Within rev-vdW-DF2, Cl_Se + V_Se (same atomic plane) in a free-standing 2H-MoSe2 ML (remark: not checked against measurements) is found to have a formation energy when neutral (from Cl2 gas and solid Se) of 2.92 eV. Te replacing one Se atom in an isolated Janus MoSSe monolayer of 2H type was studied in rev-vdW-DF2 (remark: not checked against measurements), where its formation energy when neutral (from solid Te and solid Se) equals 0.80 eV.